DFT results

monoclinic HfO2 in P21/c, Y on Hf's site next to interstitial H, charge +1, spin 1/2, about C1 symmetry, nucleus: Hf with 7 O at 2.06 to 2.19 Å, 2.17 Å from the atom with the most spin
functional: r2SCAN on HSE06 geometries
net spin on the atom (in its Voronoi cell): -0.015 electrons